PET-OMAD-S (machine-learned potential) predicts that Au2AgIn (space group P4/mmm) has a formation energy from the elements of -0.1 eV per atom.
r²SCAN gives Sc4P3N (space group Pm-3m) a formation energy from the elements of -1.5 eV per atom.